Calculated properties

- Cs2Nd2(SeO3)(TeO3)I4 [#1]: HSE06 (remark: 4f moments left out) magnetization M 0.00 μB/atom
- Pt2CuSn2 [#164]: r²SCAN+rVV10 magnetization M 0.00 μB/atom
- Ta2Se [#123]: r²SCAN magnetization M 0.00 μB/atom
- SiNF7 [R3m]: HSE06+D3 magnetization M 0.00 μB/atom